DFT results

1. transition state in the aqueous cleavage of the Si-O bond of Si(OSiH3)(CH3)2-OSiH3 (a cluster model of a low-k organosilicate) by F⁻, 3 further explicit waters, etchant at 1 mol/L, direct path with no adduct; at this point: Si-F forms and Si-O breaks: ωB97M-V/SMD//B3LYP-D4 Si-O Wiberg bond order (bond to the leaving group) 0.09, intrinsic atomic orbital charge on the central Si 1.73 e, intrinsic atomic orbital charge on the leaving O -1.20 e, Si-F Wiberg bond order (forming bond) 0.53
2. third intermediate in the aqueous cleavage of the Si-O bond of SiF3-OSiH3 (a cluster model of SiO2) by water (helped by F⁻), 3 further explicit waters, etchant at 1 mol/L, associative path; at this point: adduct: ωB97M-V/SMD//B3LYP-D4 Si-O Wiberg bond order (bond to the leaving group) 0.47, intrinsic atomic orbital charge on the central Si 1.95 e, intrinsic atomic orbital charge on the leaving O -0.97 e
3. second transition state in the aqueous cleavage of the Si-O bond of Si(CH=CH2)(OH)2-OSiH3 (a cluster model of a low-k film or a silane's monolayer) by H3PO4, 3 further explicit waters, etchant at 1 mol/L, associative path; at this point: H transfer: ωB97M-V/SMD//B3LYP-D4 Si-O Wiberg bond order (bond to the leaving group) 0.45, intrinsic atomic orbital charge on the central Si 1.75 e, intrinsic atomic orbital charge on the leaving O -0.93 e
4. first transition state in the aqueous cleavage of the Si-O bond of Si(OH)2F-OSiH3 (a cluster model of SiO2) by HF2⁻ with NH4⁺, 3 further explicit waters, etchant at 1 mol/L, its parts already together, associative path; at this point: Si-F forms and H transfer: ωB97M-V/SMD//B3LYP-D4 Si-O Wiberg bond order (bond to the leaving group) 0.73, intrinsic atomic orbital charge on the central Si 1.96 e, intrinsic atomic orbital charge on the leaving O -1.02 e, Si-F Wiberg bond order (forming bond) 0.21
5. fourth transition state in the aqueous cleavage of the Si-O bond of SiF3-OGe(OH)3 (a cluster model of SiGe's oxide) by OH⁻, 3 further explicit waters, etchant at 1 mol/L, associative path; at this point: Si-O breaks: ωB97M-V/SMD//B3LYP-D4 (remark: the vibrations don't confirm a saddle) Si-O Wiberg bond order (bond to the leaving group) 0.26, intrinsic atomic orbital charge on the central Si 1.94 e, intrinsic atomic orbital charge on the leaving O -0.81 e
6. the second transition state in the aqueous cleavage of the Si-O bond of SiF-O at a corner of the cage Si4O6, whose other corners bear H (a cluster model of SiO2) by HF2⁻, 3 further explicit waters, etchant at 1 mol/L, associative path; at this point: Si-F forms and H transfer: ωB97M-V/SMD//B3LYP-D4 Si-O Wiberg bond order (bond to the leaving group) 0.54, intrinsic atomic orbital charge on the central Si 1.94 e, intrinsic atomic orbital charge on the leaving O -1.01 e, Si-F Wiberg bond order (forming bond) 0.06
7. intermediate in the aqueous cleavage of the Si-O bond of Si(OH)2(O⁻)-OSiH3 (a cluster model of SiO2 in an alkali) by HF2⁻, 3 further explicit waters, etchant at 1 mol/L, associative path; at this point: adduct: ωB97M-V/SMD//B3LYP-D4 (remark: continuum solvation is poor at so high a charge) Si-O Wiberg bond order (bond to the leaving group) 0.51, intrinsic atomic orbital charge on the central Si 1.89 e, intrinsic atomic orbital charge on the leaving O -1.03 e, Si-F Wiberg bond order (new bond) 0.47
8. first transition state in the aqueous cleavage of the Si-O bond of Si(OH)3-OSiH3 (a cluster model of SiO2) by water (helped by NH4⁺), 3 further explicit waters, etchant at 1 mol/L, associative path; at this point: Si-O forms and H transfer: ωB97M-V/SMD//B3LYP-D4 Si-O Wiberg bond order (bond to the leaving group) 0.59, intrinsic atomic orbital charge on the central Si 1.87 e, intrinsic atomic orbital charge on the leaving O -1.04 e, Si-O Wiberg bond order (forming bond) 0.42